Computed values

Ga2TeSe (C2/m), sheet, 2 layers
functional: rVV10
cleavage energy: 0.32 J/m^2

stishovite (silica) (#136), (001) surface plane, 9.4 Å thick film
functional: DFT-PBEsol
IP: 6.72 eV
measured: SiO2 (amorphous): ionisation energy = 9.4 eV

Cu2AlGaSeTe3 (Cm)
functional: BLYP+D3
remark: doubtful: it includes the strain energy of another functional's geometry
ΔE_mix vs. Cm Cu₂Ga₂SeTe₃ and Cm Cu₂Al₂SeTe₃: -0.191 meV atom⁻¹

iridium silicide (Ir₃Si) (#140), (101) surface plane, 8.7 Å thick film
functional: DFT-HSE06
remark: doubtful: it includes the strain energy of another functional's geometry
surface energy: 2.62 J/m^2

sodium cadmium germanide (Na₆CdGe₂) (#12), (010) surface plane, 5.2 Å thick film
functional: vdW-DF-cx
remark: doubtful: it includes the strain energy of another functional's geometry
surface energy: 0.46 J/m^2

C2 F1 Sc4 (#166), (112̄0) surface plane, 6.6 Å thick film
functional: DFT-PBEsol
vacuum work function: 3.04 eV

intermetallic BaSr₂Zn, (110) slab, film thickness ~8 Å, plane indexed on the ordered lattice, Ca replacing the outermost Ba atoms
functional: N12
vacuum work function: 2.44 eV

ordered CdAs₀.₇₅P₁.₂₅ (#1)
functional: DFT-r2SCAN
calculated band-gap energy: 1.51 eV

beta-CsBiS₂, neutral cesium-site vacancy (V_Cs), 32-atom simulation cell, with respect to the elemental phases
functional: DFT-PBEsol
formation energy E_f: 3.41 eV

zinc-blende BePo (F-43m), (110) surface, 12.3 Å film
functional: TASK
IP: 4.94 eV

intermetallic BaMgAgGa (#160), neutral xenon interstitial (Xeᵢ), 32 atoms per supercell
functional: BEEF-vdW
density of states within about 0.4 eV of the Fermi energy: 0.591 states/eV per atom

niobium tungsten titanium oxide (Nb₂WTiO₈) (#65), (100) surface plane, 10.2 Å thick film
functional: PET-OMAD-S (machine-learned potential)
surface energy: 0.98 J/m^2

L12 CrPt₃ (#221), (111) surface plane, 4.5 Å thick film
functional: DFT-HSE06
remark: doubtful: it includes the strain energy of another functional's geometry
surface energy: 1.71 J/m^2

WRu6Al5 (Cmmm)
functional: DFT-PBEsol
density of states within about 0.4 eV of the Fermi energy: 0.536 states/eV per atom

barium zirconium chromium oxide (Ba₃ZrCr₂O₉) (#164), neutral barium-site vacancy (V_Ba) (site 1 of 2), 30 atoms per supercell
functional: DFT-PBEsol
density of states within about 0.4 eV of the Fermi energy: 0.380 states/eV per atom
near-EF spin polarization: 85.29 %
total spin moment per cell: 6 μ_B
largest local spin magnetic moment μ_spin: 1.377 μ_B

manganese rhodium cobalt germanide (MnRhCoGe) (#216)
functional: DFT-HSE06
formation energy: -0.57 eV per atom